| Formula | Space group | System | Functional | Remark | Result |
|---|---|---|---|---|---|
| hexagonal Sc4InBiN2 | P-6m2 | neutral In vacancy defect, calculated in a cell of 32 atoms | DFT-PBEsol | - | density of states within about 0.4 eV of the Fermi level 0.522 states/eV per atom |
| orthorhombic LaIrIn4 | Pmma | (001) slab, film thickness 22.3 Å | DFT-r2SCAN | - | work function 3.3 eV |
| monoclinic Hf3S2SeTe3 | Cm | 2D slab, 2-layer stack | r²SCAN+D3(BJ) | - | mean distance to the nearest neighbour 2.658 Å; height between the outermost atoms 10.22 Å; mean spacing of the layers 6.551 Å |
| ZnPb3Si2 | Pn-3m | - | TM | - | formation energy 0.5 eV/atom |
| Ta6W5Ru | Immm | - | DFT-PBEsol | without LO-TO splitting | highest zone-center phonon 208 cm-1 |
| rhombohedral Hf3ZrN3 | R3m | (11-20) slab, film thickness 8.0 Å | SevenNet-0 (machine-learned potential) | - | surface energy 1.6 J/m2 |
| hexagonal Hf3Au2CuAl3 | P-62m | (10-10) slab, film thickness 17.5 Å | DFT-r2SCAN | - | surface energy 2.0 J/m2 |
| monoclinic Tl5F3Br2 | C2/m | (010) slab, film thickness 6.4 Å | HSE03+SOC | - | electron affinity 3.0 eV |
| orthorhombic LiZnCl3 | Cmc21 | 2D slab, 1L nanosheet | r²SCAN+D3(BJ) | - | electron effective mass 0.52 m_e |
| monoclinic HfZrTiNi4As4 | Pm | - | DFT-HSE06 | doubtful: the average over energy may be far from the value at the Fermi level itself, and can even change the other way | density of states within about 0.4 eV of the Fermi level 0.190 states/eV per atom |
| tetragonal CaPt4P2 | P42/mnm | neutral Pt vacancy defect, 28-atom simulation cell, with respect to the elemental phases | DFT-HSE06 | doubtful: it includes the strain energy of another functional's geometry | formation energy 0.8 eV |
| cubic Hf3N4 | I-43d | Li substituting for Hf, 1 in 12 | DFT-HSE06 | doubtful | net spin moment of the cell 0.250 μB; largest spin moment on one atom 0.033 μB |
| rhombohedral MgYPt4Al2 | R-3m | (11-20) slab, film thickness 6.4 Å | DFT-PBEsol | - | density of states within about 0.2 eV of the Fermi level 0.550 states/eV per atom |
| monoclinic ordered Si0.5Sn0.5 | C2 | - | DFT-r2SCAN | - | lattice constant a 5.999 Å; lattice constant b 30.17 Å; lattice constant c 4.227 Å |
| HfPtS3Se | - | P-on-Se substitution in a sheet, with 25% phosphorus | DFT-r2SCAN | doubtful | electron affinity 5.5 eV |
| rhombohedral ordered In0.6Al0.4Sb | R3m | (11-20) slab, film thickness 6.8 Å | DFT-r2SCAN | - | electron affinity 4.5 eV |
| monoclinic NiNbO4 | C2/m | (001) slab, film thickness 12.2 Å | DFT-HSE06 | - | density of states within about 0.2 eV of the Fermi level 0.046 states/eV per atom; spin polarisation near the Fermi level 100 %; largest spin moment on one atom 1.343 μB |
| ZrPt3Se5Te3 | P3m1 | neutral Se vacancy (site 1 of 5), 36-atom cell, from the pure elements | rVV10 | - | formation energy 1.7 eV |
| Zr2AuAg | P4/mmm | (110) surface, 6.5 Å film | DFT-r2SCAN | - | work function 3.7 eV |
| Rh6NiAl5 | Cmmm | - | DFT-PBEsol | - | longitudinal speed of sound in a polycrystal 6.393 km/s; transverse speed of sound in a polycrystal 3.449 km/s; elastic Debye temperature 488.0 K |
| RhTeS2 | R-3m | (11-20) surface, 7.1 Å film | r²SCAN+D3(BJ)-ATM+SOC | doubtful: it includes the strain energy of another functional's geometry | surface energy 0.8 J/m2 |
| cubic Rb2MnI6 | Fm-3m | (111) slab, film thickness 19.2 Å | DFT-HSE06 | - | largest spin moment on one atom 4.061 μB |
| tavorite-type FeSO4F | C2/c | Ni-on-Fe substitution, substitution level 1/4 | DFT-PBEsol | not the ground state; doubtful: two programs disagree under PBEsol | net spin moment of the cell 16 μB |
| orthorhombic Sr2CaPd3Sb4 | C222 | Li-on-Pd substitution (8-fold site), substitution level 1/9 | r²SCAN-L | - | density of states within about 0.4 eV of the Fermi level 0.430 states/eV per atom |
| orthorhombic NaCdAs | Pnma | (001) slab, film thickness 4.0 Å | DFT (LDA) | - | ionization potential 3.4 eV |
| hexagonal YPd3Al2 | P63/mmc | neutral Al vacancy defect, calculated in a cell of 36 atoms | DFT-r2SCAN | - | density of states within about 0.4 eV of the Fermi level 0.421 states/eV per atom |
| orthorhombic MoIrSi | Pnma | Al-on-Si substitution, substitution level 1/8 | DFT-HSE06 | - | density of states within about 0.4 eV of the Fermi level 0.349 states/eV per atom |
| orthorhombic LaHfNO2 | I212121 | neutral La vacancy defect, calculated in a cell of 30 atoms | DFT-r2SCAN | - | net spin moment of the cell 3 μB; largest spin moment on one atom 0.419 μB |
| monoclinic NaH2S2O4 | C2 | P-on-S substitution (3-fold site), substitution level 1/8 | DFT-r2SCAN | - | net spin moment of the cell 1 μB; largest spin moment on one atom 0.263 μB |
| cubic Sr6TaO8 | Fm-3m | Pb-on-Sr substitution, substitution level 1/12 | DFT-r2SCAN | - | mean distance from the doped site to its 6 nearest neighbours 2.800 Å; change in volume per atom 0.451 % |
| monoclinic Si6C5Ge | Pm | neutral Si vacancy defect (site 1 of 6), 24-atom simulation cell, with respect to the elemental phases | r²SCAN-L | doubtful: it includes the strain energy of another functional's geometry | formation energy 0.1 eV |
| trigonal In4Ga2Se5S | P3m1 | neutral Ga-on-In antisite (site 1 of 4), 36-atom simulation cell, with respect to the elemental phases | r²SCAN+D3(BJ) | - | formation energy 0.0 eV |